Calculated properties

| Crystal | Space group | System | Functional | Remark | Result |
|---|---|---|---|---|---|
| Al3S4 | P-43m | - | HSE06 | doubtful: it includes the strain energy of another functional's geometry | relative energy E_rel (reference: C2/m structure) 39.99 meV/atom |
| weberite-type Gd3NbO7 | C2221 | +4.5% shear strain between [010] and [100] | TM | - | total magnetic moment per atom 1.91 μB/atom |